First-principles data

We ran SCAN on Ta$_2$NbPO$_{10}$ (Cm) (on the lattice of Ta2NbVO10) (remark: doubtful) and found that its m$_e$* is 1.32 mₑ.

When ordered Hf$_{0.75}$Ti$_{0.25}$Fe (P4/mmm) is calculated with SevenNet-l3i5 (machine-learned potential), the lowest Γ-point phonon frequency excluding acoustic modes (imaginary reported as negative) is 48.47 cm⁻¹.